First-principles data

monoclinic Ga₂In₅AsSb₆ (Cm, monoclinic), neutral Ga-site vacancy (V_Ga) (next to 1 As and 3 Sb), 42 atoms per supercell, pure elements as reference; PBEsol (remark: doubtful); defect formation energy: 2.45 eV
monoclinic Ga₇P₃AsSb₃ (Cm, monoclinic), neutral O interstitial (Oᵢ), 42 atoms per supercell, pure elements as reference; N12 (remark: doubtful: it includes the strain energy of another functional's geometry); defect formation energy: -2.18 eV
monoclinic AlIn₂AsSb₂ (Pm, monoclinic), neutral In-site vacancy (V_In) (site 2 of 4), 24 atoms per supercell, pure elements as reference; r2SCAN (remark: doubtful); defect formation energy: 2.66 eV
hexagonal ZnCdMgSe₃ (P6₃mc, hexagonal), neutral Zn on the Cd site (Zn_Cd), 36 atoms per supercell, pure elements as reference; r2SCAN; defect formation energy: -0.22 eV
MgZrPdCu (F-43m), neutral Mg-on-Pd antisite, 32-atom cell, from the pure elements; PET-OMAD-S (machine-learned potential); defect formation energy: 1.84 eV
monoclinic ordered Sn₀.₁₈₇₅Ge₀.₁₈₇₅Si₀.₆₂₅ (Cm, monoclinic), neutral Sn-site vacancy (V_Sn) (next to 3 Ge and 1 Sn), 32 atoms per supercell, pure elements as reference; SevenNet-l3i5 (machine-learned potential); defect formation energy: 1.15 eV
monoclinic NiIr₂La₂ (C2/m, monoclinic), neutral H interstitial (Hᵢ), 30 atoms per supercell, pure elements as reference; SevenNet-l3i5 (machine-learned potential); defect formation energy: -0.09 eV
NaAgCl6 (P-1), neutral Li interstitial, 32-atom cell, from the pure elements; PBEsol (remark: doubtful: it includes the strain energy of another functional's geometry); defect formation energy: -3.14 eV
MoWSnS₆, neutral S-site vacancy (V_S) (next to 1 Sn and 2 W) in a sheet, 27 atoms per supercell, pure elements as reference; PBEsol; defect formation energy: 2.51 eV
cubic Pd₁₂Mo (Im3̄, cubic), neutral Mo interstitial (Moᵢ), 26-atom supercell, Pd-rich conditions; r2SCAN; defect formation energy: 2.37 eV
hexagonal Rb₂GeF₆ (P6₃mc, hexagonal), neutral Rb interstitial (Rbᵢ), 36 atoms per supercell, pure elements as reference; HSE06 (remark: doubtful: it includes the strain energy of another functional's geometry); defect formation energy: 2.29 eV
rhombohedral Ge₂BiGaTe₅ (R3m, rhombohedral), neutral Bi interstitial (Biᵢ), 36 atoms per supercell, pure elements as reference; HSE06 (remark: doubtful: it includes the strain energy of another functional's geometry); defect formation energy: 0.54 eV
tetragonal GaSb (P4₂/mnm, tetragonal), neutral Sb-site vacancy (V_Sb), 32-atom supercell, Ga-rich conditions; HSE06 (remark: doubtful: it includes the strain energy of another functional's geometry); defect formation energy: 2.77 eV
Cs2TiP2 (Ibam), neutral Cs vacancy, 30-atom cell, from the pure elements; vdW-DF2 (remark: doubtful: it includes the strain energy of another functional's geometry); defect formation energy: 1.47 eV
orthorhombic MgCaSrPAs (Cmc2₁, orthorhombic), neutral Ca-site vacancy (V_Ca), 60 atoms per supercell, pure elements as reference; HSE06 (remark: doubtful: it includes the strain energy of another functional's geometry); defect formation energy: 4.86 eV
monoclinic FeCaSbO₅ (C2/c, monoclinic), neutral Fe-site vacancy (V_Fe), 32 atoms per supercell, pure elements as reference; PBEsol; defect formation energy: 5.09 eV
tetragonal Ga₄Ni₃PdLa₂ (P4̄m2, tetragonal), neutral Ni on the La site (Ni_La), 30 atoms per supercell, pure elements as reference; PBEsol; defect formation energy: 3.67 eV
trigonal Ni₆BSi₂ (P31m, trigonal), neutral B on the Si site (B_Si), 27 atoms per supercell, pure elements as reference; SevenNet-l3i5 (machine-learned potential); defect formation energy: 1.26 eV
Rh4Sn3Sb (Pm), neutral B interstitial, 32-atom cell, from the pure elements; HSE06 (remark: doubtful: it includes the strain energy of another functional's geometry); defect formation energy: 0.52 eV
orthorhombic RhIrMoW (Pmmm, orthorhombic), neutral W-site vacancy (V_W), 32 atoms per supercell, pure elements as reference; PET-OMat-S (machine-learned potential); defect formation energy: 2.69 eV
tetragonal YBaF₅ (P4/mmm, tetragonal), neutral Y-site vacancy (V_Y), 28 atoms per supercell, pure elements as reference; PBEsol; defect formation energy: 19.12 eV
In4P3As (Pm), neutral P vacancy (site 1 of 6), 32-atom cell, from the pure elements; r2SCAN+rVV10+SOC (remark: doubtful: it includes the strain energy of another functional's geometry); defect formation energy: 2.82 eV
tetragonal In₃AuZr₄ (P4/mmm, tetragonal), neutral Au on the In site (Au_In) (site 1 of 2), 32 atoms per supercell, pure elements as reference; MS0 (remark: doubtful: it includes the strain energy of another functional's geometry); defect formation energy: -0.25 eV
triclinic CdAuKSe₂ (P1̄, triclinic), neutral Se-site vacancy (V_Se), 30 atoms per supercell, pure elements as reference; HSE06 (remark: doubtful: it includes the strain energy of another functional's geometry); defect formation energy: 2.06 eV
Ti7MoC4 (R3m), neutral Ti interstitial, 24-atom cell, from the pure elements; r2SCAN-L (remark: doubtful: it includes the strain energy of another functional's geometry); defect formation energy: 4.80 eV
rhombohedral RhIr (R3̄m, rhombohedral), neutral C interstitial (Cᵢ), 32-atom supercell, Rh-rich conditions; r2SCAN+D3(BJ)-ATM (remark: doubtful); defect formation energy: 1.72 eV
In2GaAl3Sb6 (P3m1), neutral In vacancy (site 1 of 2), 36-atom cell, from the pure elements; PET-OMat-S (machine-learned potential); defect formation energy: 1.82 eV
FePt3Ni2 (Cmmm), neutral Ni-on-Fe antisite, 36-atom cell, from the pure elements; r2SCAN; defect formation energy: 0.38 eV
Nb3Ru4Cu (I4/mmm), neutral Nb vacancy (8-fold site), 32-atom cell, from the pure elements; HSE06 (remark: doubtful: it includes the strain energy of another functional's geometry); defect formation energy: 4.14 eV
Ti5MnIr6 (Immm), neutral Mn-on-Ir antisite (13-fold site), 24-atom cell, from the pure elements; BEEF-vdW (remark: doubtful: it includes the strain energy of another functional's geometry); defect formation energy: 1.02 eV
tetragonal Sc₄PS₄ (I4/m, tetragonal), neutral Sc-site vacancy (V_Sc), 36 atoms per supercell, pure elements as reference; r2SCAN; defect formation energy: 3.65 eV
monoclinic W₅Ta₃C₃N₅ (Pm, monoclinic), neutral N-site vacancy (V_N) (site 2 of 5), 32 atoms per supercell, pure elements as reference; PET-MAD-S 1.6 (machine-learned potential) (remark: doubtful: it relaxed to a cell whose proportions differ from the given one's by over 8%); defect formation energy: 2.32 eV